Calculated properties

MACE-MPA-0 (machine-learned potential) gives Ni₃Zn (space group Pm3̄m) a mean atomic volume of 11.5 Å³ per atom.